compound & space group & method & result \\
\hline
CsGd$_{2}$Ag$_{3}$Te$_{5}$ (cesium gadolinium silver telluride) & Cmcm & r2SCAN+rVV10 & √⟨u²⟩ per Cartesian component for Cs at 298 K 0.140 angstrom; √⟨u²⟩ per Cartesian component for Ag at 298 K 0.148 angstrom; √⟨u²⟩ per Cartesian component for Gd at 298 K 0.109 angstrom; √⟨u²⟩ per Cartesian component for Te at 298 K 0.111 angstrom \\
Cs$_{2}$NaMnF$_{6}$ (cesium sodium manganese fluoride) & C2/m & r2SCAN+U & √⟨u²⟩ per Cartesian component for Cs at 298 K 0.128 angstrom; √⟨u²⟩ per Cartesian component for Na at 298 K 0.116 angstrom; √⟨u²⟩ per Cartesian component for Mn at 298 K 0.097 angstrom; √⟨u²⟩ per Cartesian component for F at 298 K 0.135 angstrom \\
ordered Cs$_{0.5}$Li$_{0.5}$Cl & P4/nmm & r2SCAN+rVV10 & √⟨u²⟩ per Cartesian component for Cs at 298 K 0.158 angstrom; √⟨u²⟩ per Cartesian component for Li at 298 K 0.172 angstrom; √⟨u²⟩ per Cartesian component for Cl at 298 K 0.158 angstrom \\
CsAg$_{2}$I$_{3}$ (cesium silver iodide) & Pnma & r2SCAN+rVV10 & √⟨u²⟩ per Cartesian component for Cs at 298 K 0.224 angstrom; √⟨u²⟩ per Cartesian component for Ag at 298 K 0.209 angstrom; √⟨u²⟩ per Cartesian component for I at 298 K 0.201 angstrom \\
NiAsSe & P2$_{1}$3 & r²SCAN & √⟨u²⟩ per Cartesian component for Ni at 298 K 0.073 angstrom; √⟨u²⟩ per Cartesian component for As at 298 K 0.073 angstrom; √⟨u²⟩ per Cartesian component for Se at 298 K 0.072 angstrom \\
β-Na2S2 & P63/mmc & r²SCAN & √⟨u²⟩ per Cartesian component for Na at 298 K 0.143 angstrom; √⟨u²⟩ per Cartesian component for S at 298 K 0.126 angstrom \\
CdBeSe$_{2}$ (cadmium beryllium selenide) & Pmc2$_{1}$ & r²SCAN & √⟨u²⟩ per Cartesian component for Cd at 298 K 0.119 angstrom; √⟨u²⟩ per Cartesian component for Be at 298 K 0.110 angstrom; √⟨u²⟩ per Cartesian component for Se at 298 K 0.098 angstrom \\
ordered AlSb$_{0.125}$As$_{0.875}$ & F-43m & r²SCAN & √⟨u²⟩ per Cartesian component for Al at 298 K 0.092 angstrom; √⟨u²⟩ per Cartesian component for Sb at 298 K 0.089 angstrom; √⟨u²⟩ per Cartesian component for As at 298 K 0.086 angstrom \\
neodymium(III) hydroxide & P6$_{3}$/m & r²SCAN & √⟨u²⟩ per Cartesian component for Nd at 298 K 0.079 angstrom; √⟨u²⟩ per Cartesian component for O at 298 K 0.102 angstrom; √⟨u²⟩ per Cartesian component for H at 298 K 0.198 angstrom \\
Ti$_{6}$CO$_{2}$ & P-31m & r²SCAN & √⟨u²⟩ per Cartesian component for Ti at 298 K 0.067 angstrom; √⟨u²⟩ per Cartesian component for C at 298 K 0.073 angstrom; √⟨u²⟩ per Cartesian component for O at 298 K 0.070 angstrom \\
ScCuGe & P-62m & r²SCAN & √⟨u²⟩ per Cartesian component for Sc at 298 K 0.075 angstrom; √⟨u²⟩ per Cartesian component for Cu at 298 K 0.088 angstrom; √⟨u²⟩ per Cartesian component for Ge at 298 K 0.072 angstrom \\
GdRu$_{2}$B$_{2}$ (gadolinium ruthenium boride) & Fddd & r²SCAN & √⟨u²⟩ per Cartesian component for Gd at 298 K 0.088 angstrom; √⟨u²⟩ per Cartesian component for Ru at 298 K 0.071 angstrom; √⟨u²⟩ per Cartesian component for B at 298 K 0.086 angstrom \\
AgMnCrS$_{4}$ (silver manganese chromium sulfide) & Imma & r²SCAN & √⟨u²⟩ per Cartesian component for Ag at 298 K 0.109 angstrom; √⟨u²⟩ per Cartesian component for Mn at 298 K 0.084 angstrom; √⟨u²⟩ per Cartesian component for Cr at 298 K 0.084 angstrom; √⟨u²⟩ per Cartesian component for S at 298 K 0.089 angstrom \\
Chevrel-phase lanthanum molybdenum sulfide & - & r²SCAN & √⟨u²⟩ per Cartesian component for La at 298 K 0.112 angstrom; √⟨u²⟩ per Cartesian component for Mo at 298 K 0.065 angstrom; √⟨u²⟩ per Cartesian component for S at 298 K 0.081 angstrom \\
Sr$_{2}$Pt$_{3}$O$_{9}$ (strontium platinum oxide) & I23 & r²SCAN & √⟨u²⟩ per Cartesian component for Sr at 298 K 0.100 angstrom; √⟨u²⟩ per Cartesian component for Pt at 298 K 0.060 angstrom; √⟨u²⟩ per Cartesian component for O at 298 K 0.081 angstrom \\
Y$_{2}$IrO$_{6}$ (yttrium iridium oxide) & P2$_{1}$/c & r²SCAN & √⟨u²⟩ per Cartesian component for Y at 298 K 0.082 angstrom; √⟨u²⟩ per Cartesian component for Ir at 298 K 0.070 angstrom; √⟨u²⟩ per Cartesian component for O at 298 K 0.091 angstrom \\
Y-Ru-Sn compound YRu$_{4}$Sn$_{6}$ & I-42m & r²SCAN & √⟨u²⟩ per Cartesian component for Y at 298 K 0.116 angstrom; √⟨u²⟩ per Cartesian component for Ru at 298 K 0.068 angstrom; √⟨u²⟩ per Cartesian component for Sn at 298 K 0.081 angstrom \\
ZnSnSbP & I212121 & r2SCAN+rVV10 & √⟨u²⟩ per Cartesian component for Zn at 298 K 0.114 angstrom; √⟨u²⟩ per Cartesian component for Sn at 298 K 0.101 angstrom; √⟨u²⟩ per Cartesian component for Sb at 298 K 0.101 angstrom; √⟨u²⟩ per Cartesian component for P at 298 K 0.098 angstrom \\
Y$_{2}$ZnRhO$_{6}$ (yttrium zinc rhodium oxide) & P2$_{1}$/c & r²SCAN & √⟨u²⟩ per Cartesian component for Y at 298 K 0.072 angstrom; √⟨u²⟩ per Cartesian component for Zn at 298 K 0.074 angstrom; √⟨u²⟩ per Cartesian component for Rh at 298 K 0.055 angstrom; √⟨u²⟩ per Cartesian component for O at 298 K 0.080 angstrom \\
K3DySi2O7 & No. 193 & r²SCAN & √⟨u²⟩ per Cartesian component for K at 298 K 0.124 angstrom; √⟨u²⟩ per Cartesian component for Dy at 298 K 0.065 angstrom; √⟨u²⟩ per Cartesian component for Si at 298 K 0.069 angstrom; √⟨u²⟩ per Cartesian component for O at 298 K 0.109 angstrom \\
monoclinic germanium arsenide & C2/m & r2SCAN+rVV10 & √⟨u²⟩ per Cartesian component for Ge at 298 K 0.105 angstrom; √⟨u²⟩ per Cartesian component for As at 298 K 0.107 angstrom \\
Ca$_{2}$MnSbO$_{6}$ & P-1 & r2SCAN+U & √⟨u²⟩ per Cartesian component for Ca at 298 K 0.081 angstrom; √⟨u²⟩ per Cartesian component for Mn at 298 K 0.063 angstrom; √⟨u²⟩ per Cartesian component for Sb at 298 K 0.053 angstrom; √⟨u²⟩ per Cartesian component for O at 298 K 0.081 angstrom \\
Bi$_{2}$O$_{2}$(TeO$_{3}$) & Aem2 & r2SCAN+rVV10 & √⟨u²⟩ per Cartesian component for Bi at 298 K 0.093 angstrom; √⟨u²⟩ per Cartesian component for Te at 298 K 0.091 angstrom; √⟨u²⟩ per Cartesian component for O at 298 K 0.132 angstrom \\
CuInSiSe$_{4}$ & I-4 & r2SCAN+rVV10 & √⟨u²⟩ per Cartesian component for Cu at 298 K 0.134 angstrom; √⟨u²⟩ per Cartesian component for In at 298 K 0.111 angstrom; √⟨u²⟩ per Cartesian component for Si at 298 K 0.102 angstrom; √⟨u²⟩ per Cartesian component for Se at 298 K 0.109 angstrom \\
RhAsP & P2$_{1}$/c & r²SCAN & √⟨u²⟩ per Cartesian component for Rh at 298 K 0.052 angstrom; √⟨u²⟩ per Cartesian component for As at 298 K 0.060 angstrom; √⟨u²⟩ per Cartesian component for P at 298 K 0.061 angstrom \\
type-I clathrate silicon & - & r²SCAN & √⟨u²⟩ per Cartesian component for Si at 298 K 0.078 angstrom \\
La$_{2}$Cu(SeO$_{3}$)$_{4}$ & P2$_{1}$/c & r²SCAN & √⟨u²⟩ per Cartesian component for La at 298 K 0.091 angstrom; √⟨u²⟩ per Cartesian component for Cu at 298 K 0.131 angstrom; √⟨u²⟩ per Cartesian component for Se at 298 K 0.110 angstrom; √⟨u²⟩ per Cartesian component for O at 298 K 0.141 angstrom \\
Mg$_{3}$SeS$_{2}$ & Cc & r²SCAN & √⟨u²⟩ per Cartesian component for Mg at 298 K 0.116 angstrom; √⟨u²⟩ per Cartesian component for Se at 298 K 0.110 angstrom; √⟨u²⟩ per Cartesian component for S at 298 K 0.108 angstrom \\
CuHPO4 & R-3 & r²SCAN & √⟨u²⟩ per Cartesian component for Cu at 298 K 0.087 angstrom; √⟨u²⟩ per Cartesian component for H at 298 K 0.167 angstrom; √⟨u²⟩ per Cartesian component for P at 298 K 0.078 angstrom; √⟨u²⟩ per Cartesian component for O at 298 K 0.102 angstrom \\
TiMnIrSi (titanium manganese iridium silicide) & F-43m & r²SCAN & √⟨u²⟩ per Cartesian component for Ti at 298 K 0.054 angstrom; √⟨u²⟩ per Cartesian component for Mn at 298 K 0.054 angstrom; √⟨u²⟩ per Cartesian component for Ir at 298 K 0.050 angstrom; √⟨u²⟩ per Cartesian component for Si at 298 K 0.063 angstrom \\
ZnScAlS$_{4}$ (zinc scandium aluminum sulfide) & Imma & r²SCAN & √⟨u²⟩ per Cartesian component for Zn at 298 K 0.097 angstrom; √⟨u²⟩ per Cartesian component for Sc at 298 K 0.091 angstrom; √⟨u²⟩ per Cartesian component for Al at 298 K 0.092 angstrom; √⟨u²⟩ per Cartesian component for S at 298 K 0.084 angstrom \\
BaMg$_{2}$P$_{2}$ (barium magnesium phosphide) & P-3m1 & r2SCAN+rVV10 & √⟨u²⟩ per Cartesian component for Ba at 298 K 0.091 angstrom; √⟨u²⟩ per Cartesian component for Mg at 298 K 0.094 angstrom; √⟨u²⟩ per Cartesian component for P at 298 K 0.084 angstrom \\